Calculations on Pd3Au2Zn (Cmmm) with r2SCAN meta-GGA yield an interband ε2 (0.5 eV) of 15, an interband ε2 (0.75 eV) of 27, an interband ε2 (1 eV) of 30, an interband ε2 (1.25 eV) of 28, an interband ε2 (1.5 eV) of 26 and an interband ε2 (2 eV) of 17.
With r2SCAN meta-GGA, we obtain for Ta3ReRu (P4/mmm) an absorption of a small sphere in water (400 to 700 nm) of 9.4 μm²/μm³ and an absorption of a small sphere in water (700 to 1350 nm) of 4.0 μm²/μm³.
With r2SCAN meta-GGA, we obtain for MgScCa₂O (P4/mmm, No. 123) a wavelength (dip in reflectance) of 450 nm and a reflectance (dip in reflectance) of 36 %.
Calculations on MnRbAs₂O₇ (P-1, No. 2) with r2SCAN+U yield a distance to the next valence band of its spin of 0.77 eV.
With r2SCAN shifted to the HSE06 gap, we obtain for TaCaBO₅ (C2/c, No. 15) an onset of direct absorption at 1 per μm of 5.15 eV, a computed onset above band gap of 0.23 eV, an onset of direct absorption at 10 per μm of 5.66 eV, a direct absorption at 589 nm of 0.00 per μm and an efficiency of an ideal solar cell 0.5 μm thick by direct absorption of 0.0 %.
Calculations on AgPtPd₂ (R-3m, No. 166) with r2SCAN meta-GGA yield a unscreened plasma energy of free electrons of 6.26 eV, a least unscreened plasma energy over polarisations of 5.21 eV, a plasmonic quality −ε1/ε2 at 633 nm of 0.71, a sunlight absorbed by an opaque piece of 28 %, a daylight through a 10 nm film of 24 % and a width of hyperbolic range of 0.00 eV.
Calculations on ZnRh₅Ti₂B₂ (P4/mbm, No. 127) with r2SCAN meta-GGA yield a net moment of 0.00 μB per atom.
With r2SCAN meta-GGA, we obtain for NbK₂Si₆O₁₅ (P-1, No. 2) a hole mass (along a) of 8.5 m_e.
With r2SCAN+rVV10, we obtain for NbOICl₂ (C2, No. 5) a field gradient Vzz (Nb) of -21.8 ×10²¹ V/m², a field gradient's asymmetry (Nb) of 0.21, a quadrupole coupling size (Nb) of 169 MHz, a highest NQR line (Nb) of 28.0 MHz, a field gradient Vzz (O) of -1.69 ×10²¹ V/m² and a field gradient's asymmetry (O) of 0.59.
With r2SCAN meta-GGA, we obtain for NiCoMn₂ (P4/mmm, No. 123) a mean Bader charge (Mn) of 0.52 e, a mean Bader charge (Co) of -0.49 e and a mean Bader charge (Ni) of -0.56 e.
Calculations on IrMoNb₂ (P4/mmm, No. 123) with r2SCAN meta-GGA yield an interband ε2 (3 eV) of 21 and an interband ε2 (5 eV) of 17.
Calculations on Cu₃NiSr₂As₄ (P-4m2, No. 115) with r2SCAN meta-GGA yield a mean Bader charge (Sr) of 1.40 e, a mean Bader charge (Ni) of -0.02 e, a mean Bader charge (Cu) of 0.05 e and a mean Bader charge (As) of -0.73 e.
With r2SCAN meta-GGA, we obtain for Rb₂SiH₄ (P2₁/m, No. 11) an electron mass (at 12° from [10−1]) of 0.62 m_e, an electron mass (along b) of 0.65 m_e and an electron mass (at 4° from [101]) of 1.6 m_e.
With r2SCAN + spin-orbit coupling, we obtain for Y₂O₂(CO₃) (yttrium oxycarbonate) (Ama2, No. 40) a r2SCAN gap with the coupling of 4.95 eV.
With r2SCAN meta-GGA, we obtain for TlCsO₂ (R-3m, No. 166) a field gradient Vzz (O) of -4.29 ×10²¹ V/m², a field gradient's asymmetry (O) of 0.00, a quadrupole coupling size (O) of 2.65 MHz and a highest NQR line (O) of 0.796 MHz.
Calculations on VPbNa₂Br₆ (R3, No. 146) with HSE06 hybrid DFT yield a sizes of the largest moments within atomic spheres (V) of 2.61 μB.